Computed values

Crystal; Space group; System; experiment; Functional; Remark; Result
haydeeite (MgH₆Cu₃O₆Cl₂); -; -; -; PBEsol+SOC; -; "maximum local spin moment 0.611 μB; maximum absolute local orbital moment 0.057 μB"
CsRbPdH₄ (cesium rubidium palladium hydride); No. 118; -; -; DFT-PBEsol; doubtful; hole effective mass (harmonic mean over directions) 7.987 mₑ
Mn₂SnPb₃ intermetallic; No. 42; -; -; DFT-PBEsol; -; formation enthalpy 0.21 eV per atom
SrCdAsI; No. 166; two-dimensional (2D) nanosheet, 1 monolayer; -; rVV10; -; formation enthalpy -1.11 eV per atom
K₂CdGeO₄; No. 82; -; -; hybrid DFT (HSE06); -; calculated minimum direct band gap 4.091 eV
Zr2AuAg; I4/mmm; In substituting for Au, 1 in 8; -; DFT (r2SCAN); -; "cell length a 4.296 Å; unit-cell edge length c 8.505 Å; average distance from the impurity site to the 12 nearest atoms 3.059 Å; change in average atomic volume 0.884 %"
Ca₅Ge₃O; No. 69; Ga atom occupying a Ge lattice site (site 3 of 3), 1/12 substitution; -; PET-MAD-S 1.6 (machine-learned potential); -; substitution energy 0.39 eV
Ca₆MoWO₁₂ (calcium molybdenum tungsten oxide); No. 148; -; -; DFT-PBEsol; -; formation enthalpy -2.88 eV per atom
Sc₂HfPd₃Ge₃ (scandium hafnium palladium germanide); No. 38; (110) surface, 5.5-Å-thick slab; -; DFT-PBEsol; -; work function Φ 3.97 eV
Sn2HgBi2; P-1; (001) surface, 5.7 Å film; -; DFT (LDA); doubtful; average DOS within approximately ±0.2 eV of the Fermi level 0.633 states/eV per atom
α-NiMoO₄; -; -; formation enthalpy -251.3 kcal/mol (298 K); hybrid DFT (HSE06); -; formation enthalpy -1.82 eV per atom
YTaO4; Pmn21; (100) surface, 7.1 Å film; -; hybrid DFT (HSE06); -; electron affinity (EA) 1.93 eV